transition-state theory on ωB97M-V//PBE0-D3(BJ) gives the gas-phase reaction Al(iBu)3 + H2O → Al(iBu)2(OH) + isobutane (remark: not checked against measurements; the reactants first form a complex; the barrier from the reactants' complex may be much higher) a log10 of the rate per molecule in s⁻¹ under 100 Pa of the co-reactant (200 °C) of 3.5, a log10 of the rate per molecule in s⁻¹ under 100 Pa of the co-reactant (300 °C) of 3.4 and a log10 of the rate per molecule in s⁻¹ under 100 Pa of the co-reactant (400 °C) of 3.3.

transition-state theory on r²SCAN-D4//PBE0-D3(BJ) predicts that the gas-phase reaction Si(nPr)Cl3 + HF → SiFCl3 + C3H8 (remark: not checked against measurements; the barrier from the reactants' complex may be much higher) has a log10 of the rate per molecule in s⁻¹ under 100 Pa of the co-reactant (200 °C) of -14.5, a log10 of the rate per molecule in s⁻¹ under 100 Pa of the co-reactant (300 °C) of -11.5 and a log10 of the rate per molecule in s⁻¹ under 100 Pa of the co-reactant (400 °C) of -9.4.